Simulation summary

| compound | case | theory | remark | I$_{IR}$ per cell (E ⊥ surface) [km/mol] |
|---|---|---|---|---|
| OH-terminated α-cristobalite SiO$_{2}$(101) with 4.9 single Si-OH groups per nm² | band of the Hf-Cl stretch of Cl bonded to Hf (2 modes per cell) at the reacting site after the step O-HfCl3* + H2O2 → O-HfCl2(OOH)* + HCl (earlier: HfCl4 binds at O-H and loses Cl as HCl), 1.6 nm² supercell | HSE06-D3(BJ) | not checked against measurements; the product may have lower forms; less sure, as it couples to atoms that were held | 41 |